{"compound": "indium tin telluride (InSnTe)", "system": "two-dimensional crystal", "method": "TPSS", "ionization potential [eV]": 4.76}
{"compound": "intermetallic SrAgIn₂Sn", "space_group": "I4mm, no. 107", "method": "MS-PBEl", "density of states within about 0.4 eV of the Fermi level [states/eV per atom]": 0.252}
{"compound": "cadmium zinc sulfide (Cd₂Zn₃S₅)", "space_group": "C2, no. 5", "method": "hybrid DFT (HSE06)", "volume [Å³ per atom]": 22.0}
{"compound": "PbGe₃STe₂Se", "space_group": "Cm, no. 8", "method": "DFT-PBEsol", "remark": "doubtful: the cell and its end members may not have kept one structure", "energy of mixing from PbGe3SSe3 and PbGe3STe3 in the Cm structure [meV/atom]": 4.619}